Calculated properties

With Boltzmann transport at a constant relaxation time (r2SCAN's bands fitted to HSE06's, with spin-orbit coupling), we obtain for monoclinic ordered HfTe₀.₇₅Se₁.₂₅ (Pm, monoclinic) (temperature: 300, bands: hse06, doping: 20) a CRTA Seebeck coefficient α at an n-type carrier density of 10²⁰ cm⁻³ and 300 K of -122 μV/K, an n-type conductivity mass at 300 K and a doping level of 10²⁰ cm⁻³ of 0.53 m_e, a complexity factor (n-type, 10²⁰ carriers/cm³, 300 K) of 2.5, a (S²σ)_max for electron doping (CRTA, τ = 10 fs, T = 300 K) of 13.7 μW/(cm K²), a best-axis power factor S²σ at optimal electron doping at 300 K for a relaxation time of 10 fs of 34.4 μW/(cm K²) and a thermoelectric power factor (PF) anisotropy ratio, best/worst axis, with electron doping optimized for the best axis (T = 300 K) of 55.4. With Boltzmann transport at a constant relaxation time (r2SCAN's bands fitted to HSE06's, with spin-orbit coupling), we obtain for antiperovskite Ba3SnO (Pm-3m) a CRTA Seebeck coefficient α at an n-type carrier density of 10²⁰ cm⁻³ and 300 K of -70 μV/K, a transport effective mass of holes for p = 10²⁰ cm⁻³ at 300 K of 0.21 m_e, a constant-relaxation-time thermoelectric power for 10²⁰ holes/cm³ at 300 K of 47 μV/K, a thermoelectric power factor (PF) anisotropy ratio, best/worst axis, with electron doping optimized for the best axis (T = 300 K) of 1.0, a peak σS² along the most favourable axis relative to σS² along the least favourable axis at equal p-type doping (300 K) of 1.0 and a complexity factor (n-type, 10²⁰ carriers/cm³, 300 K) of 2.6. Calculations on orthorhombic actinium bismuth oxide (Ac₂BiO₂) (Cmce, orthorhombic) (temperature: 300, bands: hse06, doping: 20) with Boltzmann transport at a constant relaxation time (r2SCAN's bands fitted to HSE06's, with spin-orbit coupling) yield a CRTA Seebeck coefficient α at an n-type carrier density of 10²⁰ cm⁻³ and 300 K of -207 μV/K, an n-type conductivity mass at 300 K and a doping level of 10²⁰ cm⁻³ of 0.62 m_e, a complexity factor (n-type, 10²⁰ carriers/cm³, 300 K) of 6.7, a (S²σ)_max for electron doping (CRTA, τ = 10 fs, T = 300 K) of 20.6 μW/(cm K²), a best-axis power factor S²σ at optimal electron doping at 300 K for a relaxation time of 10 fs of 33.9 μW/(cm K²) and a thermoelectric power factor (PF) anisotropy ratio, best/worst axis, with electron doping optimized for the best axis (T = 300 K) of 18.7. With Boltzmann transport at a constant relaxation time (r2SCAN's bands fitted to HSE06's, with spin-orbit coupling), we obtain for tetragonal LaScPd₂BiSb (P4̄m2, tetragonal) (temperature: 300, bands: hse06, doping: 20) a CRTA Seebeck coefficient α at an n-type carrier density of 10²⁰ cm⁻³ and 300 K of -185 μV/K, an n-type conductivity mass at 300 K and a doping level of 10²⁰ cm⁻³ of 0.49 m_e, a complexity factor (n-type, 10²⁰ carriers/cm³, 300 K) of 7.1, a (S²σ)_max for electron doping (CRTA, τ = 10 fs, T = 300 K) of 20.1 μW/(cm K²), a best-axis power factor S²σ at optimal electron doping at 300 K for a relaxation time of 10 fs of 22.0 μW/(cm K²) and a thermoelectric power factor (PF) anisotropy ratio, best/worst axis, with electron doping optimized for the best axis (T = 300 K) of 1.2. With Boltzmann transport at a constant relaxation time (r2SCAN's bands fitted to HSE06's, with spin-orbit coupling), we obtain for trigonal nickel hafnium sulfide (Ni₃Hf₇S₁₄) (P3̄, trigonal) (temperature: 300, bands: hse06, doping: 20) a CRTA Seebeck coefficient α at an n-type carrier density of 10²⁰ cm⁻³ and 300 K of -126 μV/K, an n-type conductivity mass at 300 K and a doping level of 10²⁰ cm⁻³ of 0.43 m_e, a complexity factor (n-type, 10²⁰ carriers/cm³, 300 K) of 3.8, a (S²σ)_max for electron doping (CRTA, τ = 10 fs, T = 300 K) of 10.7 μW/(cm K²), a best-axis power factor S²σ at optimal electron doping at 300 K for a relaxation time of 10 fs of 13.4 μW/(cm K²) and a thermoelectric power factor (PF) anisotropy ratio, best/worst axis, with electron doping optimized for the best axis (T = 300 K) of 1.4. With Boltzmann transport at a constant relaxation time (r2SCAN's bands fitted to HSE06's, with spin-orbit coupling), we obtain for Ba3Bi2O (Pbam) (temperature: 300, bands: hse06, doping: 20) a CRTA Seebeck coefficient α at an n-type carrier density of 10²⁰ cm⁻³ and 300 K of -158 μV/K, an n-type conductivity mass at 300 K and a doping level of 10²⁰ cm⁻³ of 0.56 m_e, a complexity factor (n-type, 10²⁰ carriers/cm³, 300 K) of 4.1, a (S²σ)_max for electron doping (CRTA, τ = 10 fs, T = 300 K) of 12.6 μW/(cm K²), a best-axis power factor S²σ at optimal electron doping at 300 K for a relaxation time of 10 fs of 24.1 μW/(cm K²) and a thermoelectric power factor (PF) anisotropy ratio, best/worst axis, with electron doping optimized for the best axis (T = 300 K) of 4.3. With Boltzmann transport at a constant relaxation time (r2SCAN's bands fitted to HSE06's, with spin-orbit coupling), we obtain for HfS (I41md) a CRTA Seebeck coefficient α at an n-type carrier density of 10²⁰ cm⁻³ and 300 K of -145 μV/K, a transport effective mass of holes for p = 10²⁰ cm⁻³ at 300 K of 0.20 m_e, a constant-relaxation-time thermoelectric power for 10²⁰ holes/cm³ at 300 K of 48 μV/K, a thermoelectric power factor (PF) anisotropy ratio, best/worst axis, with electron doping optimized for the best axis (T = 300 K) of 1.3, a peak σS² along the most favourable axis relative to σS² along the least favourable axis at equal p-type doping (300 K) of 3.4 and a complexity factor (n-type, 10²⁰ carriers/cm³, 300 K) of 7.1. Calculations on tetragonal Ca-Sn-Bi compound CaSnBi₂ (I4̄2d, tetragonal) (temperature: 300, bands: hse06, doping: 20) with Boltzmann transport at a constant relaxation time (r2SCAN's bands fitted to HSE06's, with spin-orbit coupling) yield a CRTA Seebeck coefficient α at an n-type carrier density of 10²⁰ cm⁻³ and 300 K of -114 μV/K, an n-type conductivity mass at 300 K and a doping level of 10²⁰ cm⁻³ of 0.57 m_e, a complexity factor (n-type, 10²⁰ carriers/cm³, 300 K) of 2.0, a (S²σ)_max for electron doping (CRTA, τ = 10 fs, T = 300 K) of 6.7 μW/(cm K²), a best-axis power factor S²σ at optimal electron doping at 300 K for a relaxation time of 10 fs of 7.7 μW/(cm K²) and a thermoelectric power factor (PF) anisotropy ratio, best/worst axis, with electron doping optimized for the best axis (T = 300 K) of 1.4.